We ran HSE06@PBE on HgCaOS in P6$_3$mc, no. 186 (biaxially strained by +1.6% in the (0001) plane) and found that its calculated band-gap energy is 1.80 eV.

We ran r2SCAN meta-GGA on Ti$_4$C$_3$N in R$\bar{3}$m, no. 166 (biaxially strained by -2.25% in the (0001) plane) and found that its electronic DOS in a window of about ±0.2 eV centered on the Fermi energy is 0.209 states/eV per atom.